Compound, Symmetry, Method, Al quadrupolar coupling magnitude [MHz], Highest Al NQR frequency [MHz], Principal EFG component Vzz at the Si site [×10²¹ V/m²], Silicon electric field gradient (EFG) asymmetry parameter
Ca2Al3Si, R-3m, r²SCAN, 5.81, 1.67, 2.10, 0.00